## BN in F-43m, cubic, carbon interstitial, -1 charge state with 1 unpaired e⁻
r2SCAN meta-GGA results
nearest-neighbor C–N distance: 1.31 Å
k_stretch(C–N) for the nearest N: 56.5 eV/Å²
C–B distance to the 2 nearest B neighbors: 1.45 Å
stretching force constant between carbon and each of its 2 nearest boron atoms: 31.8 eV/Å²